Relaxed structures from a DFT study of these cases:
- Fe on In's site with added H near the interface of amorphous HfO2 on amorphous In2O3
- Fe on In's site near the interface of amorphous HfO2 on amorphous In2O3

They can include metastable forms and reference structures, such as a clean host or a free molecule. Learned potentials proposed many of the starting structures, and made any amorphous part.

A periodic cell (FeHHf40In51O158, charge +3, net moment 1 μB), relaxed in r2SCAN:
251
Lattice="11 0 0 0 11 0 0 0 26.2338" pbc="T T T"
O 10.878 9.484 0.04
Hf 7.707 8.181 0.205
Hf 5.512 5.482 0.284
O 9.508 7.184 0.308
O 5.841 9.494 0.257
O 10.955 4.55 0.444
In 1.81 5.626 0.511
In 9.78 0.202 0.6
O 1.081 0.79 0.562
O 3.85 6.47 0.609
O 7.717 0.886 0.722
O 2.693 3.651 0.991
O 2.716 9.563 1.214
In 0.741 2.81 1.263
In 5.748 0.354 1.388
In 4.388 8.321 1.444
O 3.784 1.246 1.592
O 8.622 9.39 1.692
O 6.507 7.324 1.755
O 9.898 1.952 1.852
In 10.609 8.385 1.923
In 7.936 2.859 2.009
O 5.562 4.627 2.072
O 1.412 7.202 2.127
In 2.129 0.158 2.468
O 6.109 2.03 2.646
In 4.19 3.057 2.683
O 1.043 5.063 2.88
O 8.247 4.711 3.024
O 0.19 10.214 3.092
O 1.372 2.042 3.22
O 5.596 10.149 3.222
In 7.415 9.067 3.34
In 6.51 5.913 3.424
O 4.233 7.524 3.438
In 10.104 5.412 3.608
O 9.909 7.52 3.755
In 10.312 1.43 3.867
In 2.437 6.464 3.873
O 8.276 1.965 4.086
O 3.49 4.485 4.168
In 6.357 0.918 4.545
O 2.644 10.574 4.508
O 4.348 1.956 4.636
In 1.562 3.643 4.64
O 7.07 7.516 4.627
O 10.442 3.485 4.652
In 4.211 9.067 4.88
O 7.854 10.352 4.942
In 0.768 9.605 5.06
O 2.234 8.07 5.338
O 6.411 4.912 5.351
In 8.306 3.565 5.472
O 1.285 5.599 5.589
O 10.706 0.515 5.686
O 9.195 5.519 5.682
In 8.896 7.559 5.731
In 4.782 3.649 5.808
In 3.186 0.872 6.131
O 6.705 2.339 6.211
O 5.058 10.646 6.178
O 1.838 2.584 6.417
O 10.321 8.921 6.492
In 8.978 10.624 6.637
O 4.611 7.871 6.713
In 10.745 4.992 7.012
In 6.049 6.277 6.961
In 2.631 6.721 7.042
O 4.197 5.171 7.206
O 7.449 7.876 7.312
O 9.634 3.147 7.408
In 0.339 1.623 7.523
O 4.209 2.309 7.485
O 1.882 10.905 7.601
In 6.019 1.342 7.879
In 5.686 9.325 7.852
O 1.55 5.032 8.149
O 7.416 10.744 8.073
O 10.036 6.488 8.32
O 10.149 0.126 8.38
In 2.949 3.609 8.523
O 7.234 5.251 8.591
O 1.698 7.694 8.612
In 0.395 9.287 8.569
O 4.743 10.966 9.063
In 8.244 7.196 9.163
In 8.698 3.54 9.335
O 1.485 2.185 9.353
O 5.892 7.929 9.501
In 2.68 0.377 9.589
O 6.633 2.437 9.574
In 0.676 6.076 9.725
O 9.586 8.866 9.72
O 10.416 4.403 10.042
In 8.77 10.894 9.999
In 6.002 4.488 10.11
O 4.019 4.255 10.156
H 6.525 9.509 10.189
O 1.385 9.994 10.407
O 9.329 1.876 10.63
O 6.821 10.239 10.76
In 5.553 0.987 10.892
In 0.349 2.88 11.114
O 7.77 7.46 11.246
O 3.575 1.227 11.322
O 7.749 4.293 11.316
O 3.797 7.522 11.274
Fe 5.645 7.754 11.268
O 1.66 4.756 11.509
O 0.553 7.195 11.46
O 5.71 5.998 11.646
In 9.738 8.309 11.821
In 2.072 8.656 11.823
In 3.622 5.408 11.964
O 9.047 10.309 12.063
O 6.758 1.149 12.509
In 8.283 2.61 12.46
In 7.681 5.902 12.735
O 0.954 1.606 12.774
O 10.216 3.708 12.884
O 5.798 8.537 12.896
In 0.245 5.522 12.953
In 3.016 2.285 13.075
O 4.507 3.714 13.06
In 7.201 10.199 13.243
O 9.512 6.802 13.335
O 0.263 9.045 13.296
O 3.179 9.142 13.504
In 10.393 10.912 13.514
O 9.284 1.591 14.042
O 3.85 6.128 14.046
O 7.233 3.442 14.202
O 1.624 3.95 14.186
O 6.587 5.993 14.474
O 3.688 1.021 14.583
Hf 0.135 2.67 14.601
Hf 4.487 8.065 14.649
O 8.843 9.385 14.617
Hf 5.43 4.242 14.804
O 0.74 6.396 14.807
In 2.26 10.463 14.798
O 6.923 0.32 15.126
O 0.531 0.573 15.189
Hf 10.469 8.013 15.16
Hf 2.444 5.497 15.515
O 6.258 8.468 15.495
Hf 7.974 2.172 15.659
O 9.688 3.616 15.681
O 1.218 8.87 15.722
O 3.609 3.845 15.892
O 3.87 9.744 16.075
Hf 4.947 0.625 16.199
O 9.127 6.489 16.17
O 5.918 2.583 16.259
O 3.41 7.19 16.276
Hf 7.112 6.846 16.378
Hf 8.083 10.022 16.491
O 9.185 0.764 16.611
O 0.934 2.512 16.593
O 5.724 5.333 16.667
O 9.941 9.081 16.922
Hf 9.373 4.757 17.292
Hf 0.138 0.849 17.426
O 1.835 5.081 17.392
Hf 2.361 8.567 17.354
O 8.053 3.22 17.507
O 6.3 10.785 17.483
O 3.636 1.146 17.604
Hf 2.608 3.132 17.655
O 7.502 8.376 17.655
Hf 6.266 3.999 18.018
O 1.42 10.372 17.958
O 0.792 7.474 18.109
O 7.644 5.641 18.239
O 4.432 3.427 18.556
O 10.64 4.497 18.761
O 8.561 10.259 18.827
O 1.508 1.695 18.949
Hf 10.156 8.634 18.94
O 10.078 1.592 19.034
Hf 6.591 9.676 19.115
O 3.21 9.041 19.195
Hf 2.936 0.158 19.393
Hf 1.269 5.836 19.351
O 5.829 7.875 19.489
O 2.149 3.898 19.641
O 3.211 6.239 19.64
O 9.059 7.275 19.861
O 4.976 10.753 19.889
Hf 0.24 2.963 20.128
O 6.148 4.497 20.084
Hf 7.154 6.43 20.215
O 10.566 9.992 20.349
Hf 8.957 0.585 20.418
Hf 4.102 3.703 20.523
O 7.223 1.809 20.585
O 0.486 7.517 20.597
Hf 4.045 7.677 20.567
O 3.679 1.724 20.782
O 7.2 10.253 21.051
O 0.308 4.96 21.171
O 1.992 10.74 21.227
O 9.596 2.504 21.336
O 8.453 5.163 21.282
Hf 5.632 0.796 21.509
O 5.49 6.626 21.574
Hf 7.48 3.5 21.817
Hf 9.907 6.569 21.837
Hf 0.884 9.132 21.803
O 1.105 2.494 21.986
O 3.205 4.727 22.011
O 7.825 7.597 21.996
O 5.391 2.878 22.136
O 2.788 8.057 22.1
O 9.3 0.149 22.38
O 10.026 8.544 22.671
O 4.283 10.942 22.733
Hf 2.49 1.075 22.818
Hf 8.049 9.571 22.885
Hf 1.321 4.463 23.008
O 6.505 4.765 23.243
O 0.64 6.476 23.213
Hf 10.248 1.788 23.267
Hf 6.535 6.783 23.402
O 6.8 0.311 23.529
O 8.233 2.781 23.503
Hf 4.473 4.38 23.604
O 6.181 8.815 23.661
O 0.816 0.57 23.763
O 3.029 2.807 23.827
O 9.187 6.293 23.915
O 1.175 9.015 23.884
O 10.777 3.656 24.016
O 4.605 6.398 24.069
Hf 2.652 7.299 24.053
O 2.487 5.22 24.531
Hf 5.043 10.304 24.525
Hf 10.473 7.866 24.711
O 8.602 9.043 24.82
O 3.134 0.392 24.881
O 9.381 1.138 25.018
O 3.552 8.889 24.972
Hf 7.441 1.764 25.071
In 9.389 4.714 25.302
O 4.964 3.869 25.519
O 6.886 6.572 25.489
O 5.486 1.131 25.573
Hf 1.809 10.046 25.605
O 1.28 7.345 25.651
In 3.564 2.214 25.865
O 7.834 3.589 26.175

A periodic cell (FeHHf40In51O158, charge +4), relaxed in r2SCAN:
251
Lattice="11 0 0 0 11 0 0 0 26.2338" pbc="T T T"
O 10.919 9.496 0.012
Hf 5.468 5.415 0.19
O 9.561 7.188 0.307
Hf 7.775 8.19 0.265
O 5.864 9.466 0.277
O 1.128 0.842 0.545
O 10.97 4.576 0.468
In 9.824 0.21 0.637
In 1.787 5.692 0.649
O 3.865 6.458 0.612
O 7.748 0.897 0.755
O 2.752 3.686 0.983
O 2.777 9.673 1.14
In 0.798 2.861 1.305
In 5.791 0.349 1.424
In 4.351 8.332 1.368
O 3.852 1.293 1.619
O 8.719 9.44 1.71
O 9.954 1.97 1.876
O 6.722 7.456 1.928
In 10.706 8.412 1.923
In 7.989 2.837 2.005
O 5.657 4.651 2.002
O 1.471 7.309 2.124
In 2.177 0.192 2.444
O 6.182 2.04 2.694
In 4.295 3.094 2.703
O 1.115 4.912 2.911
O 8.357 4.673 3.005
O 0.246 10.259 3.098
O 1.425 2.033 3.237
O 5.71 10.192 3.269
In 6.653 5.887 3.371
O 4.274 7.574 3.357
In 7.478 9.018 3.368
In 10.199 5.398 3.58
O 9.913 7.512 3.722
In 2.465 6.502 3.789
In 10.394 1.455 3.89
O 8.357 1.94 4.147
O 3.621 4.533 4.174
O 2.721 10.639 4.502
In 6.447 0.917 4.611
In 1.696 3.645 4.609
O 4.444 2.006 4.686
O 10.539 3.507 4.767
O 7.114 7.447 4.752
In 4.265 9.126 4.772
In 0.864 9.653 5.042
O 7.942 10.268 5.025
O 6.514 4.848 5.286
O 2.299 8.106 5.289
In 8.388 3.564 5.503
O 1.457 5.619 5.587
O 10.824 0.555 5.71
O 9.262 5.561 5.675
In 9.037 7.617 5.705
In 4.88 3.667 5.869
O 5.172 10.677 6.087
In 3.321 0.889 6.155
O 6.828 2.31 6.332
O 1.988 2.637 6.425
O 10.42 8.981 6.498
O 4.702 7.943 6.577
In 6.204 6.43 6.677
In 9.088 10.692 6.664
In 10.897 4.978 6.891
In 2.772 6.754 6.98
O 4.403 5.228 7.277
O 9.776 3.197 7.447
O 7.496 8.048 7.383
In 0.492 1.678 7.514
O 4.307 2.321 7.568
O 2.032 10.951 7.649
In 5.796 9.427 7.725
In 6.128 1.43 8.096
O 1.668 5.026 8.174
O 10.278 6.545 8.157
O 7.578 10.847 8.242
O 10.309 0.208 8.371
O 7.458 5.417 8.43
O 1.826 7.74 8.531
In 0.577 9.376 8.524
In 3.036 3.601 8.562
In 8.565 7.253 9.017
O 4.893 10.895 8.959
O 5.277 7.399 9.079
In 8.733 3.664 9.25
O 1.577 2.205 9.386
O 6.693 2.84 9.528
In 2.92 0.354 9.638
In 0.792 6.137 9.672
O 9.748 8.986 9.668
In 6.044 5.006 9.835
In 8.928 0.041 9.939
O 10.306 4.61 10.196
O 4.259 4.085 10.271
O 1.549 9.996 10.414
O 9.351 2.03 10.597
Fe 4.656 7.678 10.555
O 3.09 7.027 10.927
O 7.902 7.409 10.973
In 0.344 2.921 11.05
O 4.61 9.171 11.056
In 5.364 2.374 11.29
O 3.587 1.354 11.371
O 0.399 7.177 11.418
O 7.316 4.488 11.51
O 1.606 4.675 11.518
O 5.365 6.42 11.552
In 9.637 8.349 11.748
In 1.903 8.623 11.896
O 8.889 10.348 11.942
O 6.868 1.271 12.11
In 3.536 5.205 12.073
In 8.291 2.845 12.459
H 5.229 9.225 12.571
O 0.798 1.559 12.717
In 7.399 6.271 12.663
In 0.03 5.566 12.819
O 10.185 3.711 12.91
O 4.532 3.497 13.025
In 2.834 2.17 13.196
O 0.196 9.084 13.233
O 9.345 6.922 13.347
O 5.834 9.031 13.313
In 7.234 10.574 13.295
In 10.341 10.953 13.435
O 3.151 8.817 13.528
O 9.161 1.587 13.995
O 3.86 5.923 14.086
O 1.628 3.786 14.182
O 7.145 3.495 14.256
O 6.387 6.208 14.472
O 3.63 0.873 14.583
Hf 0.064 2.617 14.617
O 8.823 9.496 14.585
O 0.669 6.335 14.661
Hf 4.578 7.959 14.807
In 2.239 10.28 14.798
Hf 5.353 4.292 14.863
O 0.525 0.508 15.127
Hf 10.394 8.006 15.108
O 6.863 0.418 15.165
Hf 2.33 5.44 15.495
Hf 7.922 2.219 15.692
O 9.649 3.615 15.679
O 1.189 8.714 15.694
O 6.28 8.459 15.799
O 3.572 3.818 15.888
O 3.872 9.641 16.065
Hf 4.901 0.573 16.228
O 9.159 6.488 16.184
O 5.883 2.573 16.325
O 3.35 7.096 16.28
Hf 7.169 6.83 16.497
Hf 8.072 10.045 16.498
O 9.157 0.791 16.574
O 0.878 2.442 16.589
O 5.762 5.303 16.671
O 9.973 9.192 16.843
Hf 9.384 4.719 17.33
Hf 0.115 0.765 17.413
O 1.722 5.023 17.354
Hf 2.275 8.462 17.408
O 6.246 10.68 17.472
O 3.636 1.13 17.622
O 8.056 3.196 17.551
Hf 2.557 3.088 17.67
O 7.781 8.322 17.782
O 1.498 10.343 17.845
Hf 6.253 3.959 18.049
O 0.666 7.441 18.146
O 7.652 5.604 18.262
O 4.389 3.44 18.537
O 10.61 4.429 18.804
Hf 9.931 8.576 18.838
O 8.501 10.329 18.781
O 1.498 1.631 18.934
O 10.087 1.524 19.035
Hf 6.57 9.629 19.139
O 3.167 8.987 19.204
Hf 2.921 0.094 19.396
Hf 1.212 5.793 19.408
O 5.829 7.796 19.415
O 2.125 3.852 19.633
O 3.155 6.237 19.575
O 9.061 7.166 19.913
O 4.963 10.676 19.902
O 6.123 4.448 20.1
Hf 0.235 2.89 20.151
Hf 7.139 6.376 20.279
O 10.514 9.856 20.252
Hf 8.947 0.553 20.421
Hf 4.088 3.622 20.52
O 7.21 1.752 20.576
Hf 4.037 7.614 20.559
O 0.518 7.372 20.681
O 3.668 1.655 20.774
O 7.208 10.189 21.044
O 0.302 4.868 21.201
O 1.942 10.694 21.208
O 9.584 2.44 21.339
O 8.446 5.087 21.296
Hf 5.636 0.73 21.534
O 5.492 6.628 21.602
Hf 7.474 3.433 21.831
Hf 0.86 9.051 21.759
Hf 9.902 6.49 21.869
O 1.091 2.414 21.996
O 3.209 4.691 21.966
O 7.824 7.543 22.011
O 5.382 2.814 22.138
O 2.793 7.984 22.094
O 9.342 0.076 22.364
O 10.029 8.483 22.662
O 4.271 10.862 22.719
Hf 2.495 1.02 22.82
Hf 8.064 9.52 22.895
Hf 1.329 4.396 23.041
O 6.507 4.727 23.227
Hf 10.249 1.723 23.288
O 0.585 6.384 23.278
O 6.791 0.275 23.488
O 8.24 2.716 23.501
Hf 6.6 6.735 23.475
Hf 4.463 4.346 23.572
O 6.205 8.767 23.679
O 0.842 0.525 23.825
O 2.996 2.784 23.803
O 1.19 8.966 23.848
O 9.105 6.262 23.932
O 10.779 3.591 24.039
O 4.667 6.336 24.147
Hf 2.672 7.265 24.065
O 2.537 5.193 24.486
Hf 5.069 10.267 24.531
Hf 10.491 7.84 24.715
O 8.622 9.015 24.82
O 3.18 0.394 24.853
O 9.372 1.064 25.018
O 3.563 8.866 24.969
Hf 7.449 1.74 25.094
In 9.421 4.696 25.317
O 4.997 3.767 25.457
Hf 1.805 10.078 25.544
O 5.521 1.068 25.588
O 6.888 6.573 25.588
O 1.301 7.31 25.635
In 3.56 2.191 25.877
O 7.869 3.552 26.157

A periodic cell (FeHHf40In51O158, charge +4), relaxed in r2SCAN:
251
Lattice="11 0 0 0 11 0 0 0 26.2338" pbc="T T T"
O 10.89 9.511 0.032
Hf 7.731 8.161 0.229
Hf 5.61 5.46 0.31
O 9.532 7.181 0.293
O 5.842 9.482 0.301
O 10.985 4.574 0.433
In 1.825 5.668 0.528
In 9.835 0.254 0.626
O 1.086 0.839 0.587
O 3.91 6.418 0.55
O 7.743 0.9 0.751
O 2.734 3.672 1.008
O 2.761 9.646 1.162
In 5.758 0.346 1.418
In 0.777 2.898 1.393
In 4.322 8.283 1.361
O 3.809 1.267 1.619
O 6.548 7.2 1.677
O 8.668 9.37 1.706
O 9.929 1.992 1.91
In 10.72 8.355 1.896
In 7.949 2.848 2.026
O 5.627 4.589 2.093
O 1.478 7.205 2.082
In 2.152 0.163 2.47
O 6.134 2.013 2.683
In 4.23 3.066 2.704
O 1.026 4.779 2.92
O 0.233 10.199 3.104
O 8.265 4.651 3.164
O 1.391 1.97 3.305
O 5.664 10.188 3.324
In 6.5 5.947 3.427
O 4.276 7.507 3.373
In 7.503 9.15 3.371
In 10.171 5.38 3.613
In 2.416 6.439 3.772
O 10.009 7.493 3.753
In 10.338 1.426 3.928
O 8.301 1.92 4.108
O 3.537 4.501 4.181
O 2.732 10.564 4.539
In 6.395 0.938 4.597
O 7.131 7.555 4.577
O 4.392 1.976 4.689
In 1.614 3.611 4.657
O 10.46 3.454 4.835
In 4.275 9.053 4.825
In 0.833 9.584 5.039
O 7.902 10.343 5.061
O 2.282 8.044 5.295
In 8.282 3.63 5.371
O 6.403 4.983 5.371
O 1.322 5.602 5.562
O 10.773 0.484 5.728
O 9.203 5.545 5.696
In 8.968 7.583 5.661
In 4.809 3.685 5.837
In 3.254 0.87 6.163
O 6.757 2.405 6.243
O 5.177 10.737 6.305
O 1.919 2.588 6.457
O 10.418 8.898 6.523
O 4.666 7.94 6.641
In 9.055 10.587 6.713
In 10.777 4.937 6.934
In 6.067 6.354 6.971
In 2.649 6.705 6.974
O 4.23 5.207 7.243
O 7.533 7.956 7.25
In 0.375 1.652 7.515
O 4.263 2.32 7.549
O 9.716 3.136 7.519
O 1.975 10.902 7.658
In 6.091 1.374 7.895
In 5.755 9.349 7.878
O 1.551 5.008 8.132
O 10.152 6.482 8.271
O 7.5 10.771 8.294
O 10.255 0.115 8.403
In 2.97 3.617 8.523
In 0.514 9.265 8.54
O 7.33 5.275 8.564
O 1.868 7.676 8.662
In 8.359 7.202 9.022
O 4.831 0.019 9.184
O 5.752 7.658 9.211
In 8.712 3.609 9.338
O 1.481 2.217 9.37
In 2.681 0.416 9.634
O 6.63 2.549 9.591
In 0.709 6.049 9.708
O 9.653 8.858 9.685
H 3.408 7.697 9.992
In 8.897 10.959 9.994
In 6.012 4.647 10.058
O 4.043 4.303 10.161
O 10.333 4.517 10.219
O 1.377 10.015 10.413
O 9.334 1.937 10.648
In 5.469 1.19 10.902
O 3.671 7.71 10.938
O 7.586 7.612 11.004
Fe 5.755 7.987 10.976
In 0.346 2.893 11.116
O 5.644 9.574 11.078
O 3.512 1.367 11.343
O 7.627 4.442 11.423
O 0.549 7.191 11.446
O 1.646 4.756 11.495
O 5.572 6.233 11.533
In 9.734 8.305 11.743
In 1.975 8.716 11.9
In 3.601 5.393 11.955
O 8.887 10.222 11.981
O 6.909 0.97 12.248
In 8.254 2.697 12.458
In 7.406 6.165 12.736
O 0.908 1.582 12.763
O 10.193 3.684 12.908
In 0.123 5.523 12.872
O 5.997 8.334 13.025
In 2.949 2.349 13.146
O 4.487 3.766 13.102
O 9.355 6.843 13.2
O 0.213 9.064 13.246
In 7.125 10.122 13.327
O 3.242 9.219 13.436
In 10.28 10.888 13.503
O 3.534 6.335 13.845
O 9.23 1.572 14.008
O 7.172 3.309 14.21
O 1.609 3.902 14.158
O 6.375 5.946 14.505
O 3.68 1.038 14.59
Hf 0.103 2.632 14.588
Hf 4.47 8.057 14.611
O 8.855 9.405 14.601
O 0.595 6.327 14.764
In 2.242 10.471 14.786
Hf 5.43 4.12 14.885
O 6.892 0.289 15.108
O 0.486 0.534 15.162
Hf 10.428 7.999 15.16
Hf 2.369 5.502 15.451
O 6.272 8.446 15.516
Hf 7.972 2.118 15.69
O 9.652 3.562 15.676
O 1.216 8.813 15.658
O 3.578 3.877 15.86
O 3.857 9.71 16.031
O 9.037 6.446 16.107
Hf 4.92 0.588 16.22
O 3.425 7.143 16.233
O 5.911 2.516 16.311
Hf 7.056 6.796 16.424
Hf 8.063 9.976 16.507
O 9.181 0.71 16.6
O 0.94 2.485 16.561
O 5.733 5.232 16.721
O 9.905 8.997 16.907
Hf 9.352 4.73 17.281
O 1.783 5.075 17.335
Hf 2.357 8.534 17.332
Hf 0.138 0.846 17.429
O 8.063 3.176 17.526
O 6.295 10.759 17.481
O 3.612 1.124 17.596
Hf 2.586 3.147 17.65
O 7.472 8.342 17.659
O 1.397 10.344 17.911
Hf 6.286 3.937 18.091
O 0.783 7.462 18.072
O 7.65 5.607 18.259
O 4.416 3.402 18.55
O 10.622 4.484 18.739
O 8.557 10.232 18.81
O 1.5 1.69 18.934
O 10.069 1.585 19.025
Hf 10.164 8.625 18.956
O 3.207 9.049 19.147
Hf 6.579 9.671 19.139
Hf 1.245 5.834 19.333
Hf 2.927 0.151 19.399
O 5.813 7.871 19.459
O 2.136 3.906 19.612
O 3.177 6.266 19.579
O 9.036 7.292 19.855
O 4.968 10.742 19.902
Hf 0.226 2.961 20.131
O 6.126 4.488 20.107
Hf 7.144 6.431 20.232
O 10.563 10.006 20.341
Hf 8.952 0.583 20.422
Hf 4.093 3.679 20.527
Hf 4.025 7.677 20.536
O 7.213 1.817 20.572
O 0.466 7.527 20.555
O 3.669 1.71 20.78
O 7.208 10.261 21.05
O 0.298 4.96 21.148
O 1.981 10.746 21.222
O 9.589 2.496 21.334
O 8.451 5.158 21.269
Hf 5.636 0.795 21.53
O 5.473 6.648 21.536
Hf 7.469 3.504 21.831
Hf 9.903 6.565 21.841
Hf 0.882 9.132 21.795
O 1.105 2.497 21.973
O 3.203 4.731 21.981
O 7.814 7.593 21.999
O 5.383 2.866 22.142
O 2.777 8.08 22.062
O 9.301 0.155 22.384
O 10.021 8.548 22.654
O 4.277 10.947 22.741
Hf 2.492 1.092 22.824
Hf 8.053 9.577 22.899
Hf 1.327 4.472 22.999
O 6.483 4.794 23.206
O 0.678 6.502 23.156
Hf 10.244 1.799 23.28
Hf 6.489 6.816 23.392
O 6.797 0.336 23.527
O 8.225 2.798 23.518
Hf 4.457 4.403 23.608
O 6.172 8.848 23.648
O 0.824 0.598 23.792
O 3.017 2.83 23.82
O 9.249 6.291 23.903
O 1.173 9.047 23.864
O 10.774 3.673 23.994
O 4.572 6.436 23.996
Hf 2.64 7.319 24.027
O 2.492 5.236 24.509
Hf 5.042 10.324 24.539
Hf 10.476 7.887 24.701
O 8.598 9.036 24.816
O 3.149 0.436 24.879
O 9.379 1.152 25.029
O 3.545 8.912 24.964
Hf 7.444 1.781 25.095
In 9.417 4.734 25.315
O 6.905 6.582 25.433
O 4.998 3.875 25.501
O 5.504 1.127 25.606
O 1.276 7.351 25.615
Hf 1.802 10.104 25.584
In 3.571 2.244 25.882
O 7.836 3.627 26.201

A periodic cell (FeHHf40In51O158, charge +4), relaxed in r2SCAN:
251
Lattice="11 0 0 0 11 0 0 0 26.2338" pbc="T T T"
O 10.902 9.51 0.045
Hf 7.74 8.227 0.226
Hf 5.556 5.454 0.271
O 9.537 7.186 0.276
O 5.874 9.499 0.268
O 0.015 4.583 0.41
In 1.835 5.699 0.537
In 9.843 0.256 0.608
O 1.107 0.819 0.597
O 3.916 6.474 0.608
O 7.747 0.917 0.74
O 2.742 3.686 1.008
O 2.81 9.605 1.208
In 5.767 0.355 1.404
In 0.785 2.905 1.404
In 4.432 8.31 1.478
O 3.806 1.26 1.607
O 8.679 9.39 1.716
O 6.599 7.371 1.831
O 9.94 1.989 1.894
In 10.674 8.349 1.927
In 7.959 2.831 2.025
O 5.621 4.62 2.064
O 1.405 7.16 2.139
In 2.164 0.139 2.49
O 6.128 2.022 2.684
In 4.226 3.06 2.689
O 0.992 4.733 2.924
O 8.274 4.627 3.15
O 0.227 10.171 3.115
O 5.638 10.124 3.235
O 1.384 1.942 3.304
In 7.448 9.009 3.35
In 6.535 5.899 3.435
O 4.258 7.468 3.45
In 10.161 5.358 3.673
In 2.402 6.402 3.803
O 9.885 7.462 3.754
In 10.335 1.372 3.904
O 8.297 1.855 4.097
O 3.508 4.464 4.17
O 2.686 10.505 4.535
In 6.364 0.855 4.561
O 4.337 1.919 4.649
In 1.596 3.562 4.671
O 7.053 7.483 4.708
O 10.441 3.412 4.823
In 4.236 9.001 4.898
O 7.864 10.251 5.007
In 0.804 9.539 5.062
O 6.4 4.869 5.333
O 2.256 7.995 5.344
In 8.283 3.534 5.405
O 1.272 5.546 5.557
O 10.756 0.44 5.716
O 9.17 5.486 5.749
In 8.921 7.533 5.717
In 4.782 3.609 5.809
In 3.206 0.816 6.145
O 6.706 2.318 6.197
O 5.105 10.623 6.189
O 1.855 2.528 6.472
O 10.351 8.859 6.513
In 9.021 10.585 6.655
O 4.647 7.865 6.752
In 6.062 6.263 6.889
In 10.764 4.819 6.972
In 2.614 6.634 7.009
O 4.217 5.141 7.2
O 7.44 7.857 7.417
O 4.224 2.255 7.5
O 9.63 3.015 7.455
In 0.345 1.54 7.557
O 1.919 10.838 7.643
In 6.044 1.341 7.879
In 5.759 9.327 7.853
O 1.561 4.946 8.134
O 7.449 10.749 8.119
O 10.263 6.457 8.212
O 10.17 0.02 8.418
In 2.947 3.523 8.524
O 7.244 5.238 8.569
In 0.436 9.186 8.573
O 1.819 7.622 8.666
In 8.492 6.999 9.012
O 4.764 10.89 9.048
In 8.641 3.364 9.33
O 1.479 2.123 9.39
In 2.659 0.306 9.629
O 6.628 2.384 9.598
O 5.415 7.894 9.564
O 9.616 8.745 9.717
In 0.731 5.951 9.762
O 10.307 4.356 10.005
In 8.733 10.735 9.996
In 5.977 4.527 10.097
H 2.968 7.465 10.056
O 4.002 4.22 10.153
O 1.318 9.951 10.433
O 9.291 1.742 10.669
O 6.757 9.751 10.664
In 5.608 0.667 10.86
O 3.149 7.348 11.015
O 7.76 7.328 11.03
Fe 6.148 8.061 11.008
In 0.306 2.857 11.101
O 3.654 1.127 11.299
O 7.657 4.221 11.332
O 1.579 4.69 11.475
O 5.651 6.19 11.515
O 0.345 7.087 11.476
In 9.625 8.232 11.833
In 3.576 5.428 11.884
In 1.816 8.634 11.952
O 8.914 10.197 12.1
In 8.221 2.533 12.439
O 6.746 0.979 12.488
O 5.759 8.57 12.617
In 7.442 5.776 12.748
O 0.996 1.622 12.776
O 10.158 3.646 12.852
In 3.065 2.25 12.97
In 0.1 5.49 12.953
O 4.436 3.796 13.087
O 9.242 6.731 13.278
O 0.149 8.997 13.318
O 3.157 9.229 13.433
In 7.138 10.125 13.473
In 10.306 10.89 13.532
O 3.439 6.338 13.816
O 9.25 1.594 14.046
O 7.23 3.538 14.174
O 1.517 4.039 14.186
O 6.196 6.097 14.395
Hf 4.385 8.037 14.52
O 3.724 1.088 14.575
Hf 0.126 2.671 14.58
O 8.883 9.481 14.712
O 0.553 6.409 14.825
In 2.285 10.541 14.811
Hf 5.369 4.199 14.858
O 6.278 8.586 15.095
O 6.963 0.414 15.2
O 0.509 0.57 15.166
Hf 10.445 8.077 15.235
Hf 2.326 5.552 15.443
Hf 7.992 2.262 15.668
O 9.688 3.671 15.67
O 1.232 8.901 15.708
O 3.562 3.946 15.858
O 9.001 6.559 16.11
O 3.885 9.782 16.062
Hf 4.952 0.666 16.227
O 3.451 7.215 16.189
O 5.92 2.641 16.255
Hf 7.031 6.947 16.27
O 9.23 0.881 16.645
O 0.967 2.536 16.553
O 5.76 5.359 16.649
Hf 8.135 10.162 16.594
O 9.919 9.082 16.996
Hf 9.347 4.843 17.278
Hf 2.413 8.608 17.342
O 1.802 5.147 17.36
Hf 0.18 0.916 17.451
O 8.061 3.29 17.513
O 7.25 8.489 17.481
O 6.319 10.929 17.537
O 3.635 1.211 17.596
Hf 2.598 3.215 17.652
O 1.435 10.4 17.954
Hf 6.286 4.072 18.05
O 0.833 7.53 18.097
O 7.633 5.726 18.231
O 4.427 3.516 18.531
O 10.62 4.563 18.738
O 8.546 10.259 18.82
O 1.516 1.759 18.937
O 10.091 1.629 19.047
Hf 10.241 8.691 19.008
Hf 6.551 9.743 19.137
O 3.262 9.094 19.16
Hf 1.271 5.892 19.343
Hf 2.949 0.213 19.402
O 5.846 7.932 19.505
O 2.143 3.964 19.619
O 3.212 6.304 19.616
O 9.043 7.371 19.826
O 4.973 10.813 19.915
Hf 0.228 3.029 20.133
O 6.151 4.552 20.092
Hf 7.164 6.489 20.228
Hf 8.949 0.636 20.429
O 10.573 10.085 20.387
Hf 4.105 3.752 20.516
O 7.22 1.866 20.582
O 0.485 7.601 20.587
Hf 4.055 7.72 20.573
O 3.679 1.783 20.772
O 7.205 10.306 21.05
O 0.311 5.028 21.155
O 2.016 10.785 21.211
O 9.586 2.562 21.333
O 8.47 5.218 21.27
Hf 5.644 0.856 21.543
O 5.496 6.68 21.578
Hf 7.49 3.555 21.823
Hf 0.901 9.205 21.839
Hf 9.907 6.628 21.855
O 1.109 2.563 21.967
O 3.207 4.774 21.993
O 7.837 7.644 21.997
O 5.392 2.932 22.134
O 2.788 8.108 22.088
O 9.273 0.217 22.385
O 10.034 8.607 22.679
O 4.281 10.996 22.741
Hf 2.487 1.132 22.819
Hf 8.053 9.622 22.898
Hf 1.321 4.515 23.009
O 6.514 4.818 23.237
O 0.638 6.531 23.211
Hf 10.237 1.848 23.273
Hf 6.553 6.829 23.422
O 6.793 0.364 23.525
O 8.213 2.813 23.506
Hf 4.472 4.425 23.596
O 0.796 0.613 23.701
O 6.191 8.864 23.653
O 3.019 2.856 23.828
O 9.182 6.346 23.902
O 1.2 9.071 23.891
O 10.757 3.726 23.991
Hf 2.674 7.345 24.048
O 4.622 6.438 24.061
O 2.502 5.271 24.516
Hf 5.048 10.342 24.53
Hf 10.493 7.921 24.715
O 8.613 9.088 24.829
O 3.117 0.429 24.877
O 9.388 1.19 25.028
O 3.582 8.924 24.962
Hf 7.446 1.811 25.093
In 9.411 4.795 25.337
O 4.986 3.866 25.49
O 6.892 6.619 25.515
O 5.497 1.144 25.598
O 1.319 7.409 25.642
Hf 1.846 10.055 25.654
In 3.552 2.234 25.879
O 7.845 3.644 26.197
